Simulation summary

Within r2SCAN on r2SCAN+rVV10 geometries, O substituting for N at the 180° domain wall on (11-20) in wurtzite GaN (the armchair inversion boundary, charge +1, one defect per 114 Å² of wall) (remark: not checked against measurements; uncorrected for its images' field, which can attract the wall) is found to have an E_bind (defect–wall, positive when attractive) of 0.165 eV and a defect energy offset between the two domains, magnitude of 0.000 eV.